Simulation summary

With PET-MAD-S 1.6 (machine-learned potential), we obtain for ScInN₂ (space group C2/m) a modulus of rigidity (Hill average) of 118.5 GPa, a polycrystalline Young's modulus (Hill) of 295.3 GPa, a νH of 0.246, a longitudinal sound velocity vl (polycrystalline) of 7.338 km/s, an isotropic aggregate VS of 4.261 km/s and a Debye temperature ΘD from the average sound velocity of 615.9 K.
Calculations on a (001) slab of rock-salt SrO (space group Fm-3m) (15.6 Å thin film) with DFT (PBEsol) yield an electron affinity (EA) of 1.10 eV. Experimentally, SrO (Fm-3m) has an electron affinity of 1 eV.
With optB88-vdW, we obtain for a (010) slab of TaNbAsP (space group Imm2) (6.9 Å thin film) a WF of 4.98 eV.
With MACE-MPA-0 (machine-learned potential), we obtain for YSc3In2N6 (space group Pmmm) a formation enthalpy of -1.12 eV/atom.
Calculations on the (100) surface of Ta2TiC3 (space group C2/m) (6.6 Å film) with DFT (PBEsol) yield a γ_surf of 1.87 J/m2.
Calculations on a (010) slab of TiNbB₂ (space group Amm2) (6.6 Å thin film) with DFT (PBE) yield a mean distance to the closest neighbouring atom of 2.036 angstrom, a z_max − z_min of the slab's atomic positions of 4.829 angstrom and a minimum nearest-neighbour distance of 1.747 angstrom.
Calculations on a (110) slab of Pb₄CdTe₅ (space group I4/m) (21.2 Å thin film) with r2SCAN meta-GGA yield an electron affinity (EA) of 3.97 eV.
With DFT (PBEsol), we obtain for BAl₃P₄ (space group Cc) a formation enthalpy of -0.39 eV/atom.
Calculations on a (001) slab of epsilon-CoSi (8.8 Å thin film) with WC (remark: doubtful: it includes the strain energy of another functional's geometry) yield a γ_surf of 2.33 J/m2.
Calculations on In₃AlO₆ (space group R3) with PBE+D3(BJ) yield an average volume per atom of 11.7 Å³ per atom.
Calculations on the In_Al defect (site 3 of 3) in TiTaAl₆ (space group Cmmm) (1 out of 24) with DFT (PBEsol) yield a substitution energy of 0.95 eV.
Calculations on ScAlB2N4 (space group Pm) with PET-MAD-S 1.6+D3(BJ) (machine-learned potential) yield an average volume per atom of 8.5 Å³ per atom.